Simulation summary

Within r²SCAN, VMoRu2 (P4/mmm) is found to have a volume of 14 Å³ per atom. InAgLiF$_6$ (P4$_2$nm, No. 102) was studied in r²SCAN, where its electron density of states mass equals 15 m_e, its effective density of conduction states at 300 K equals 1.4e+21 per cm³, its distance to the next conduction band of its spin equals 0.00 eV, its hole density of states mass equals 31 m_e, its effective density of valence states at 300 K equals 4.3e+21 per cm³ and its distance to the next valence band of its spin equals 0.00 eV. InSn2VCl8 (P-1) was studied in r2SCAN+U+rVV10, where its electron mass (along b) equals 2.7 m_e and its electron mass (at 3° from c) equals 9.3 m_e. Within r²SCAN, In$_2$Ag$_3$Hf$_2$ (C2/m, No. 12) is found to have a reflectance (450 nm) of 53 %, a reflectance (550 nm) of 57 %, a reflectance (633 nm) of 55 % and a reflectance (650 nm) of 56 %. Within r2SCAN+rVV10, TiAs$_2$Te$_6$ (C2/m, No. 12) is found to have an electrons per atom (filled shells, Ti 3d) of 2.8, a band centre from the Fermi level (filled shells, Ti 3d) of -1.85 eV, an electrons per atom (filled shells, As 4s) of 1.9, a band centre from the Fermi level (filled shells, As 4s) of -10.70 eV, an electrons per atom (filled shells, As 4p) of 3.1 and a band centre from the Fermi level (filled shells, As 4p) of -4.17 eV. MgGd$_2$O$_2$Se$_2$ (P4$_2$/nmc, No. 137) was studied in r2SCAN shifted to the HSE06 gap, where its onset of direct absorption at 1 per μm equals 3.75 eV, its theoretical onset above band gap equals 0.40 eV, its onset of direct absorption at 10 per μm equals 4.39 eV, its direct absorption at 589 nm equals 0.00 per μm and its efficiency of an ideal solar cell 0.5 μm thick by direct absorption equals 0.6 %. Within r²SCAN, InAu$_2$PtSr (Imm2, No. 44) is found to have a states at the Fermi level per eV per atom of its element (Sr 4d) of 0.32, a states at the Fermi level per eV per atom of its element (Pt 5d) of 0.30, a states at the Fermi level per eV per atom of its element (Au 5d) of 0.10, a states at the Fermi level per eV per atom of its element (In 5s) of 0.12 and a states at the Fermi level per eV per atom of its element (In 5p) of 0.57. C4H11AuBIN2 (P-1) was studied in r2SCAN+rVV10, where its distance to the next valence band equals 0.75 eV.